Computed values

HSE06 run on Ca₄As₂Te (space group #122) finished: calculated minimum direct energy gap = 2.36 eV, calculated E_g (with SOC) = 2.13 eV
PBEsol run on CuAl7Ti8N16 (space group P-1) finished: crystal density = 5.00 g cm⁻³, energy above the convex hull of competing phases = 200 meV per atom, electronic density of states at the Fermi level N(E_F) = 0.29 per eV per atom
r2SCAN run on TlPaO₃ (space group #221) finished: cell volume per atom = 16.8 Å³ per atom
r²SCAN+rVV10 run on La₄Bi₃Te (space group #166) finished: K_0 = 55 GPa
HSE06 (on a learned potential's structures, which DFT didn't relax again where its forces were small, with any size correction from that potential's own relaxations, and in HSE06's lattice) run on NbBO₄ (space group #141) (remark: here with no correction for the supercell's size) finished: V_O diffusion barrier E_mig for transport in all three directions at the HSE06 level = 1.96 eV
r²SCANh run on Y₁₇Bi₆SbO₃₆ (space group #1) (remark: with spin-orbit coupling) finished: energy above the convex hull of competing phases = 138 meV per atom
r2SCAN run on LuMg2Cr3S8 (space group R-3m) finished: maximum on-site magnetic moment = 2.80 Bohr magnetons, magnetisation μ_0M = 0.00 T, energy by which FM order is favored over the best competing order = -3 meV per magnetic atom
HSE06 run on AgScSe2 (space group R3m) finished: calculated minimum direct energy gap = 2.41 eV, calculated E_g (with SOC) = 1.52 eV
r2SCAN run on Hf₃BTe₃ (space group #11) finished: K_0 = 57 GPa
r2SCAN run on rock-salt yttrium monotelluride (space group #225) finished: crystal density = 6.14 g cm⁻³, energy above the convex hull of competing phases = 36 meV per atom, atomisation energy per atom = 4.71 eV atom⁻¹, electronic density of states at the Fermi level N(E_F) = 0.57 per eV per atom
r2SCAN run on SrNi₃ (space group #166) finished: weighted surface energy of the Wulff shape = 0.99 J/m^2, percentage of total facet area from the dominant form in the equilibrium morphology = 41 %, particle flatness (Wulff model) = 1.31, elongation of the Wulff polyhedron = 1, sphericity of the equilibrium crystal shape = 0.90, E_f of a 5 nm nanoparticle = 0.173 eV atom⁻¹
r²SCAN+rVV10 run on Tl₄SnI₆ (space group #55) finished: crystal density = 6.63 g cm⁻³, energy above the convex hull of competing phases = -5 meV per atom, atomisation energy per atom = 2.62 eV atom⁻¹
r2SCAN run on magnesium aluminum oxide (space group #14) finished: elongation of the Wulff polyhedron = 1.085, particle flatness (Wulff model) = 1.54, percentage of total facet area from the dominant form in the equilibrium morphology = 37 %, weighted surface energy of the Wulff shape = 1.28 J/m^2, E_f of a 5 nm nanoparticle = -2.998 eV atom⁻¹, sphericity of the equilibrium crystal shape = 0.88 [experimental value: MgAl2O4 (spinel, Fd-3m): mean surface energy = 1.8 J/m² (surface enthalpy, average over faces, derived indirectly, oxide melt solution calorimetry)]
r2SCAN run on Sc₂Ir₅ZnB₂ (311) (space group #127) finished: surface energy σ = 2.36 J/m^2
r2SCAN run on SrZrP₂ (space group #166) finished: cell volume per atom = 23.1 Å³ per atom
r2SCAN run on uranium rhodium germanium (space group #62) finished: K_0 = 130 GPa
HSE06 run on GdBiCr₂O₈ (space group #119) finished: calculated minimum direct energy gap = 1.19 eV
r²SCAN+rVV10 run on KNaSe (space group Pnma) finished: net magnetization = 0.00 Bohr magnetons per atom
derived from HSE06, and from the study of self-trapping (r²SCAN, with the carrier's self-interaction removed), with any spin-orbit correction run on A-type yttria (space group #164) finished: calculated E_g (incl. any SOC shift) − small electron polaron level depth = 4.39 eV
r2SCAN run on CaHf₃N₄ (021) (space group #65) finished: H₂O adsorption energy ΔE_ads in the molecular state from r2SCAN = -0.78 eV
r²SCAN for the defects, against the other code's G0W0 band edges run on ordered Ga₁.₅Al₀.₅O₃ (space group #2) finished: n-type dopability limit E_C − E_F (E_C from one-shot GW) = -0.10 eV
r²SCAN+rVV10 run on In3AlP4 (space group I-42m), (110) surface finished: semilocal IP = 5.57 eV, CBM depth below vacuum (semi-local functional) = 3.88 eV
r²SCAN+rVV10 run on Ta₈Ru (211) (space group #139) finished: surface energy σ = 3.29 J/m^2
the study of adsorption in HSE06+D4 (starting from r²SCAN's structures) run on senarmontite (antimony(III) oxide), (111) surface plane (remark: at this coverage) finished: ΔE_ads of H (HSE06-D4) = 1.48 eV
r2SCAN run on Ni₂Al₃ (space group #139) finished: net magnetization = 0.00 Bohr magnetons per atom
r²SCAN+U run on CaBiMg₂₈Cr₂O₃₂ (space group #12) (remark: the magnetic order is undecided) finished: maximum on-site magnetic moment = 3.04 Bohr magnetons, magnetisation μ_0M = 0.16 T, energy by which FM order is favored over the best competing order = 0.0 meV per magnetic atom
r2SCAN run on Bi3Ta12MoO36 (space group P1) finished: crystal density = 8.62 g cm⁻³, energy above the convex hull of competing phases = 48 meV per atom, atomisation energy per atom = 6.81 eV atom⁻¹
r2SCAN run on TiSiO4 (space group F-43m), neutral Si vacancy, Si-rich finished: energy of formation = 14.09 eV
r²SCAN+rVV10 run on CePdAs (11-24) (space group #194) finished: surface energy σ = 1.26 J/m^2
HSE06 run on ScInS₃ (space group #141) finished: cell volume per atom = 23.4 Å³ per atom
HSE06 run on Cd₂GeP₄ (space group #62) finished: calculated minimum direct energy gap = 1.64 eV
r2SCAN run on Hf₃Nb₂Ga₃ (11-22) (space group #193) finished: electron work function = 3.95 eV